## zinc-blende gallium(III) phosphide, complex of Si replacing Ga and Si replacing Ga, charge +1, spin 1/2, about C2v symmetry, nucleus: P with 4 Ga at 2.34 to 2.36 Å, 5.9 Å from the atom with the most spin, mean of 2 alike
r2SCAN on HSE06 geometries results
N↑ − N↓ in the atom's Voronoi cell: 0.023 electrons